First-principles data

compound & space group & case & method & remark & result \\
\hline
La2YMn4Sn4 & Immm, orthorhombic & at 6 GPa & r²SCAN & not the ground state & electronic density of states near the Fermi level (within about 0.4 eV) 0.696 states/eV per atom; spin polarization P close to the Fermi level -62.58 %; largest local spin magnetic moment μ_spin 3.962 μ_B \\
Ag8CuSn3 & P3m1, trigonal & - & GGA-PBEsol & doubtful & electronic density of states near the Fermi level (within about 0.4 eV) 0.357 states/eV per atom \\
Al3In3P2N3Sb & Pmm2 & - & HSE & - & electronic density of states near the Fermi level (within about 0.4 eV) 0.162 states/eV per atom \\
NiGaSe2 & Pmn21 & - & BLYP & - & electronic density of states near the Fermi level (within about 0.4 eV) 0.650 states/eV per atom \\
Zr3Sc3Rh4In6 & Amm2, orthorhombic & - & WC & - & electronic density of states near the Fermi level (within about 0.4 eV) 0.600 states/eV per atom \\
Ta2Ni3PdAu2 & Ibam, orthorhombic & Ibam order with 25% unlike pairs & HISS & - & electronic density of states near the Fermi level (within about 0.4 eV) 0.452 states/eV per atom \\
Zr3Ge4 & Cmcm & - & optB88-vdW & - & electronic density of states near the Fermi level (within about 0.4 eV) 0.430 states/eV per atom \\
Mg2Sn5S5Se2 & R3m, rhombohedral & -2.4% biaxial strain in the (10-10) plane & OFR2 & - & electronic density of states near the Fermi level (within about 0.4 eV) 0.063 states/eV per atom \\
Sr3TiFe2O9 & P4/mmm, tetragonal & -1.6% uniaxial strain along [110] & TASK & - & electronic density of states near the Fermi level (within about 0.4 eV) 0.107 states/eV per atom; spin polarization P close to the Fermi level 44.02 %; largest local spin magnetic moment μ_spin 3.605 μ_B \\
PbSnO3 & Fd-3m, cubic & - & N12 & - & electronic density of states near the Fermi level (within about 0.4 eV) 0.735 states/eV per atom \\
Fe2Co7Pt3 & Cm, monoclinic & -3% biaxial strain in the (001) plane & HSE12s & doubtful: the run may have ended in a false, metastable or unconverged electronic or spin state & electronic density of states near the Fermi level (within about 0.4 eV) 0.254 states/eV per atom; spin polarization P close to the Fermi level -21.34 %; largest local spin magnetic moment μ_spin 3.527 μ_B \\
SiTe2 & Pa-3, cubic & - & LDA+SOC & - & electronic density of states near the Fermi level (within about 0.4 eV) 0.542 states/eV per atom; E − E_1T 121.6 meV/atom \\
HfZrTi2Nb4Ge4 & Amm2 & at 16 GPa & r²SCAN & - & electronic density of states near the Fermi level (within about 0.4 eV) 0.465 states/eV per atom \\
Mn6C2O & P42/mnm, tetragonal & - & r²SCAN & - & electronic density of states near the Fermi level (within about 0.4 eV) 0.462 states/eV per atom; spin polarization P close to the Fermi level -7.75 %; largest local spin magnetic moment μ_spin 2.980 μ_B \\
CoCu3 & Pm-3m & spins up-up-down-down & r²SCAN & - & electronic density of states near the Fermi level (within about 0.4 eV) 0.476 states/eV per atom; largest local spin magnetic moment μ_spin 1.865 μ_B \\
Cd4Cu2S5O & C2/m, monoclinic & - & r²SCAN & doubtful: it relaxed to a cell whose proportions differ from the given one's by over 8% & electronic density of states near the Fermi level (within about 0.4 eV) 0.168 states/eV per atom \\
PdAgCuS4 & Imma, orthorhombic & - & GGA-PBEsol & doubtful: the average over energy may be far from the value at the Fermi level itself, and can even change the other way & electronic density of states near the Fermi level (within about 0.4 eV) 0.516 states/eV per atom \\
Ba3Mn2S6 & I4/mmm & no spin & BEEF-vdW & - & electronic density of states near the Fermi level (within about 0.4 eV) 1.151 states/eV per atom \\
Ag12AuSb3 & Fmm2 & - & N12 & doubtful: the average over energy may be far from the value at the Fermi level itself, and can even change the other way & electronic density of states near the Fermi level (within about 0.4 eV) 0.254 states/eV per atom \\
BaCuCrAs2 & I-4m2 & spins parallel & TM & - & electronic density of states near the Fermi level (within about 0.4 eV) 0.443 states/eV per atom; spin polarization P close to the Fermi level 83.74 %; largest local spin magnetic moment μ_spin 2.980 μ_B \\
Ga2AlTe4 & Aem2, orthorhombic & - & WC & - & electronic density of states near the Fermi level (within about 0.4 eV) 0.248 states/eV per atom \\
Mn3Al2B2 & Cmmm, orthorhombic & spins ferromagnetic & vdW-DF-cx & - & electronic density of states near the Fermi level (within about 0.4 eV) 0.670 states/eV per atom; spin polarization P close to the Fermi level -27.21 %; largest local spin magnetic moment μ_spin 1.600 μ_B \\
TlSe-type In0.5Ga0.5Se & I4/mcm, tetragonal & started as P4/ncc & HSE & - & electronic density of states near the Fermi level (within about 0.4 eV) 0.092 states/eV per atom \\
Ru3GaGe2 & P6/mmm & P6/mmm order with 60% unlike pairs & HSEsol & - & electronic density of states near the Fermi level (within about 0.4 eV) 0.585 states/eV per atom \\